α-cristobalite SiO<sub>2</sub>(101) slab with single (Q3) silanols at a coverage of 4.9 nm⁻², S atom (in CoHS; bonded to H and Co; accepting an H bond from O) of the adsorbed product of the step O-Co(C5H5)* + H2S → O-Co(SH)* + CpH (earlier: CoCp2 binds at O-H and loses Cp as CpH), surface coverage 0.61 nm⁻²; r2SCAN ΔSCF on r2SCAN+rVV10 geometries (remark: not checked against measurements; the product may have lower forms); S 2p3/2 chemical shift referenced to the sulfur atom bonded to 2 H in the free H<sub>2</sub>S molecule: -2.33 eV; S 2p3/2 XPS shift due to initial-state effects, relative to S with 2 bonded H neighbors in H<sub>2</sub>S vapor: -0.47 eV; final-state contribution to the S 2p3/2 core-level shift relative to S bonded to 2 H in gas-phase H<sub>2</sub>S: -1.86 eV
non-crystalline HfO<sub>2</sub> carrying 6.7 fluorine atoms per nm² of surface, S atom (bonded to H and C, and to Hf of the surface) of intact adsorbed EtSH, surface coverage 0.84 nm⁻²; r2SCAN ΔSCF on r2SCAN+rVV10 geometries (remark: not checked against measurements; one small patch, and a learned potential made the glass; the surface is metastable, as it has a lower form); S 2p3/2 BE shift from S bonded to H and C in ethyl mercaptan vapor: 0.43 eV; initial-state part of the S 2p3/2 shift (relative to S bonded to H and C in gaseous EtSH): 1.74 eV; final-state (screening) part of the S 2p3/2 shift (relative to S bonded to H and C in gaseous EtSH): -1.31 eV